1. Mg2Cd2Zn4Te3Se5 (space group Pm): HSE06 E_form -0.82 eV per atom
2. Si2AsNO (space group P21): LDA E_form -1.23 eV per atom